Simulation summary

trigonal KRuTeO6 [P312, no. 149] by hybrid DFT (HSE06) (remark: not the ground state) => unit-cell parameter a 5.171 Å, unit-cell parameter c 6.045 Å, mass density 4.314 g/cm³, mean NN distance 2.026 Å, smallest interatomic separation 1.931 Å
tetragonal NdIr2Ge2 [P4/nmm, no. 129] by DFT (PBEsol) => unit-cell parameter a 4.199 Å, unit-cell parameter c 10.07 Å, mass density 12.61 g/cm³, mean NN distance 2.592 Å, smallest interatomic separation 2.412 Å; vs lab value: a = 4.222, c = 10.032 Å (CaBe2Ge2 type)